## In₃GaSb₄ (P4/mmm)
HSE results
remark: doubtful
D(E) averaged from about 0.2 eV below to about 0.2 eV above EF: 0.551 states/eV per atom

## HBr phase III (Cmc2₁)
GW (G0W0@PBE) results
theoretical band-gap energy: 7.16 eV

## Ga₄Al₃P₆As (R3m), under biaxial strain of +0.5% in the (101̄0) plane
r²SCAN results
lattice parameter c: 66.88 Å
ρ_calc: 3.536 g/cc
average nearest-neighbor distance: 2.375 Å
minimum first-shell coordination distance d_min of As: 2.409 Å
maximum distance from As to its first-shell neighbors: 2.459 Å
εzz (z normal to the (101̄0) plane): -0.292 %

## PtAg3 (Pm-3m)
GGA-PBEsol results
D(E) averaged from about 0.2 eV below to about 0.2 eV above EF: 0.342 states/eV per atom
Fermi velocity averaged over the Fermi surface: 8.404 10⁵ m/s